Simulation summary

- amorphous SiO2 surface carrying 4.1 × 10¹⁴ OH/cm², band of the bend of OH bonded to Si (mixed with the Si-O stretch of OH bonded to Si; motion of the slab's own bonds; the higher in wavenumber of 2 such; one mode per cell) at the reacting site before the step O-H* + SiH2I2 → O-SiH2I* + HI, A_cell = 1.5 nm²: rev-vdW-DF2 (remark: such values missed their lab check in r2SCAN+rVV10; one small patch, and a learned potential made the glass; less sure, as it couples to atoms that were held) harmonic vibrational frequency 852 cm⁻¹
- the gas-phase ion-pair formation e⁻ + Nb(O)H → NbO⁺ + H⁻ + e⁻: ωB97M-V//ωB97X-D3(BJ) (remark: not checked against measurements) Eth (thermochemical, 0 K) 8.99 eV
- In-Ga-Zn oxide (amorphous, 10:1:1 metal atomic ratio), O atom (bonded to 4 In; 3.02 Å from the defect) at an O vacancy holding one H (charge -1; as H on metal; the missing O was bonded to 3 In; nearest metals In at 2.1 Å, In at 2.2 Å, In at 2.3 Å, In at 2.6 Å and In at 3.6 Å): LAK on r²SCAN geometries (remark: such values missed their lab check; a learned potential made the glass; it may ionize in a larger cell; metals trap two of the electrons, and in HSE06 such forms are almost never as stable as charge +1) ¹⁷O QCC (C_Q) 1.84 MHz
- amorphous InGaZnO4 (cooled at 270 K/ps), Zn atom (bonded to 4 O; 3.00 Å from the defect) at interstitial H (charge -1; as a hydroxyl; nearest metals Ga at 2.4 Å, In at 2.6 Å, In at 2.6 Å, Zn at 3.0 Å and Ga at 3.2 Å): LAK on r²SCAN geometries (remark: such values missed their lab check; a learned potential made the glass; it may ionize in a larger cell; metals trap two of the electrons, and in HSE06 such forms are almost never as stable as charge +1; includes a lasting rearrangement of the glass) ⁶⁷Zn quadrupole coupling C_Q (eQV_zz/h) 19.7 MHz
- V + Os system (two neutral atoms in free space), lowest unrestricted SCF solution located: scalar-relativistic r²SCAN (remark: spin-contaminated, so the true ground state's may differ) excess of α over β electrons at an interatomic distance of 1.8 Å 1
- reaction Rh(acac)(cod)* → Rh(CH3C(O)CHC(CH2)O)(cod)* + H* on Rh(111) precovered with 5.1 H per nm², 1.57 nm² cell, acac: acetylacetonate, cod: 1,5-cyclooctadiene: harmonic transition-state theory on rev-vdW-DF2 (remark: this method missed its lab check on clean surfaces' barriers; may be too fast, as any rise to the separated fragments isn't counted) log10 kf(200 °C) in s⁻¹ 9.4, log10 kf(300 °C) in s⁻¹ 10.0, log10 kf(400 °C) in s⁻¹ 10.4
- w-ZnO:Sr with Sr at 16.7% of cation sites, 0 GPa, Zn40Sr8O48 quasirandom supercell, single configuration: HSE06 (remark: the same calculation in r2SCAN+rVV10 missed its lab check) εxx^∞ (x ⊥ c) 3.65, electronic dielectric constant along [0001] 3.67
- B2H6 on Si(110) whose top Si atoms each carry one H, non-dissociative adsorption, θ = 0.80 nm⁻²: ωB97M-V//r²SCAN+rVV10 (remark: not checked against measurements) adsorption energy (negative if bound) -0.23 eV
- a-SiBCN (8 at.% H, Si28B24N54C8H10 supercell), reaction B-N + H2 → B-H + H-N of one molecule with one B-N bond, at one 1.4 Å bond picked as typical, with the attacked B bonded to 2 N and 1 C, and the leaving N to 1 H, 1 B and 1 Si at angles of 120° and 123° to the bond: PBE0-D3(BJ) on r²SCAN+rVV10 geometries (remark: the glass is a bond-switching model; this glass's gap and easiest reactions may be those of defects; the attacked bond doesn't fully break) computed Γ-point band gap of the cell at the transition state 4.08 eV, computed Eg(Γ) of the product cell 4.07 eV
- 4H-SiC, P-for-C substitution (P_C), 4H polytype, charge +1, on the C site with 4 Si at 1.89 Å, atom: C with 4 Si at 1.86 to 1.90 Å, 3.2 Å from the defect: PBEsol ΔSCF on r²SCAN geometries (remark: such values missed their lab check) C 1s core-level shift relative to the same site in the perfect crystal 0.44 eV, C 1s core-level binding energy shift relative to the average over C sites in the perfect crystal 0.42 eV
- Si-site Co at the symmetric tilt grain boundary with (112) boundary plane and [1-10] tilt axis in C11b MoSi2, Γ = 1/0.82 atoms/nm²: r2SCAN (remark: not checked against measurements) Rice-Wang change in work of separation per solute atom, solute at its most stable site on either fracture surface (negative if embrittling) 0.37 eV, Δ(2γ_int), solute at its most stable site on either fracture surface 0.07 J m⁻², surface segregation energy from a substitutional site in bulk MoSi2, solute at its most stable site on either fracture surface (negative if bound) -0.74 eV
- amorphous GaZnO_x (Ga/Zn = 1/2), Zn atom (bonded to 5 O at 1.92 to 2.30 Å), defect-free quenched configuration #2: HSE06 on r²SCAN geometries (remark: such values missed their lab check; a learned potential made the glass; the sign means little, as η is near 1) ⁶⁷Zn quadrupole coupling C_Q (eQV_zz/h) 15.9 MHz